Calculated properties

Calculations on Mo-doped Cu Σ5 (310)[001] symmetric tilt grain boundary (fcc) (segregation site: most compressed Cu, boundary area per solute atom = 0.81 nm²) with r2SCAN (remark: this method missed its lab check) yield an impurity segregation energy with respect to the substitutional position in bulk Cu (negative = attractive) of 0.37 eV.